DFT results

Mo<sub>2</sub>GaC MAX phase (ε_[1-100] = -2.4%, uniaxial) was studied in DFT-PBEsol, where its volume per atom equals 12.9 A^3/atom.

Within rev-vdW-DF2, ordered W<sub>0.5</sub>Mo<sub>0.5</sub>Te<sub>2</sub> in Cm (+1% (100) biaxial strain) is found to have a theoretical band gap of 0.72 eV.

Within HSE06@PBE, ordered AlP<sub>0.75</sub>As<sub>0.25</sub> in Pm (-0.75% (100) biaxial strain) is found to have a theoretical direct gap E<sub>g</sub>,dir of 2.128 eV.

Within HSE06@PBE, Mg<sub>5</sub>ZnSe<sub>6</sub> in Cmmm is found to have a theoretical direct gap E<sub>g</sub>,dir of 1.505 eV.

Within DFT-PBE, InAl<sub>2</sub>PAs<sub>2</sub> in Imm2 (-2.4% (010) biaxial strain) is found to have a softest optical mode frequency at q = 0 (negative if unstable) of 73.87 cm^-1, an average high-frequency dielectric constant of 10.04 and a mean long-wavelength refractive index of 3.168.

Within MACE-MPA-0 (machine-learned potential), Ga<sub>4</sub>Al<sub>3</sub>As<sub>7</sub> in Cm (ordered Cm structure with 52% unlike-atom pairs) is found to have a volume per atom of 23.5 A^3/atom.

Within DFT-PBEsol, BaSnTi<sub>2</sub>O<sub>6</sub> in P4/mmm (remark: doubtful) is found to have a hole effective mass m<sub>h</sub>* harmonically averaged over directions of 0.836 m_e.

Within rSCAN, ordered Ga<sub>0.75</sub>Al<sub>0.25</sub>As<sub>0.75</sub>Sb<sub>0.25</sub> in Pmm2 (remark: doubtful: it includes the strain energy of another functional's geometry) is found to have a heat of formation of -0.43 eV/atom.

A sheet of TiPtS2Te2 was studied in DFT (r2SCAN), where its theoretical band gap equals 0.00 eV.

TiOsP in P-62m (-3% (10-10) biaxial strain) was studied in DFT (r2SCAN), where its strain energy E<sub>s</sub> equals 37.73 meV atom⁻¹ and its average in-plane stress (tensile positive) equals -14.97 GPa.

Within PBE+U, LuSbV<sub>2</sub>O<sub>8</sub> in I-4m2 is found to have a largest atomic spin magnetic moment of 0.000 μ_B.

Within DFT-PBEsol, antifluorite Na<sub>2</sub>O (sheared by +1.5% between the [001] and [110] axes) is found to have a mean nearest-neighbour distance of 2.380 angstrom, a minimum first-shell distance around O of 2.380 angstrom and a first-shell O bond distance (max.) of 2.409 angstrom.

Within MACE-MPA-0 (machine-learned potential), CaPbSn<sub>2</sub>O<sub>6</sub> in Amm2 is found to have a volume per atom of 14.0 A^3/atom.

Within DFT-PBE, ordered In<sub>0.25</sub>Al<sub>0.75</sub>Sb in Pmm2 (-0.75% (100) biaxial strain) (remark: doubtful) is found to have an average high-frequency dielectric constant of 14.25 and a mean long-wavelength refractive index of 3.775.

Within DFT (LDA), Sr3Fe2O5Br2 in I4/mmm (remark: not the ground state) is found to have a net magnetic moment μ of 0.63 Bohr magnetons per atom.

Within DFT (r2SCAN), CsHgIBr2 in P4/mmm is found to have a volume per atom of 38.0 A^3/atom.

ordered Cs<sub>0.5</sub>Rb<sub>0.5</sub>Cl<sub>0.75</sub>Br<sub>0.25</sub> in P4mm was studied in PBE+D4, where its effective mass of electrons equals 0.35 m_e.

Within DFT (LDA), Ga<sub>3</sub>As<sub>2</sub>Sb in I-4m2 (remark: without LO-TO splitting) is found to have a highest Γ-point phonon frequency of 257 cm^-1.

Within PET-OMat-S (machine-learned potential), ZrWMoC<sub>2</sub> in R3m is found to have a bulk elastic modulus of 219 GPa.

A sheet of TaS2 was studied in PET-OMat-S (machine-learned potential) (remark: without LO-TO splitting), where its highest Γ-point phonon frequency equals 365 cm^-1.

Within rSCAN, TiNbO<sub>4</sub> in Cmmm is found to have a DOS within ~0.2 eV of E<sub>F</sub> of 0.575 states/eV per atom.

Within CHGNet 0.3.0 (machine-learned potential), TiNbN<sub>2</sub> in P4/mmm (+0.8% (110) biaxial strain) is found to have a volume per atom of 10.4 A^3/atom.

Within rev-vdW-DF2, WMo3S6Te2 in Imm2 (-3% biaxial strain in the (010) plane) is found to have a volume per atom of 19.2 A^3/atom.

Within r²SCAN+rVV10, Ti2CN in P-3m1 (+2.25% uniaxial strain along [0001]) is found to have a DOS within ~0.2 eV of E<sub>F</sub> of 0.366 states/eV per atom and a mean magnitude of the group velocity on the Fermi surface of 4.206 10⁵ m/s.

Within DFT (LDA), In3GaSb4 in P-43m is found to have a heat of formation of -0.11 eV/atom.

ordered Hf<sub>0.5</sub>Zr<sub>0.5</sub>NiSi<sub>2</sub> in Pm (+1.5% biaxial strain in (001), no Poisson relaxation) was studied in DFT-PBEsol, where its mean nearest-neighbour distance equals 2.462 angstrom, its minimum first-shell distance around Si equals 2.360 angstrom and its first-shell Si bond distance (max.) equals 2.943 angstrom.

Within DFT-PBEsol, a sheet of Ga8Te2Se5S is found to have an ionization energy of 5.61 eV.

Cr4MnFeB4 in P4/m (on the lattice of Mo4MnFeB4) was studied in DFT-PBE, where its net magnetic moment μ equals 0.59 Bohr magnetons per atom.

Li<sub>3</sub>NO<sub>4</sub> in Pnma was studied in DFT (LDA), where its heat of formation equals -1.64 eV/atom.

Within mBJ, Sr<sub>2</sub>SnS<sub>4</sub> in Ama2 (-2.4% (010) biaxial strain) is found to have a theoretical direct gap E<sub>g</sub>,dir of 3.480 eV.

ordered GaP<sub>0.5</sub>As<sub>0.5</sub> in Pmn2<sub>1</sub> was studied in PET-OMat-S+D3(BJ) (machine-learned potential), where its polycrystalline shear modulus in the Voigt-Reuss-Hill approximation equals 44.35 GPa, its VRH-averaged elastic modulus E equals 110.8 GPa, its ν (Hill average) equals 0.249, its estimated Vickers hardness (empirical correlation) equals 6.696 GPa, its polycrystalline P-wave velocity equals 5.294 km s⁻¹ and its transverse sound velocity v<sub>t</sub> of the polycrystalline aggregate equals 3.059 km s⁻¹.

ordered AlP<sub>0.5</sub>As<sub>0.5</sub> in P3m1 (at 2 GPa) was studied in GW (G0W0 from PBEsol), where its theoretical band gap equals 2.25 eV.